Q: What does rev-vdW-DF2 give for a 2D sheet of PdNb2S3Se3 (space group Cm) (2 layers)?
A: The density of states within about 0.2 eV of the Fermi level is 0.188 states/eV per atom.